hydroxylated β-Ga2O3(010) surface with 5.8 terminal and 5.8 bridging OH groups per nm², surface Ga atom (bonded to 5 O, and to N of the adsorbate; 1.7 Å below the adsorbate-free surface's top heavy atom) beside the adsorbed product of the step O-H* + Hf(NMe2)4 → O-Hf(NMe2)3* + HNMe2, adsorbate coverage of 0.73 per nm²
functional: r2SCAN+rVV10
remark: the product may have lower forms
shortest Ga–O bond length: 1.92 Å
longest Ga–O bond length: 2.13 Å
Ga–N(ads) bond length: 2.04 Å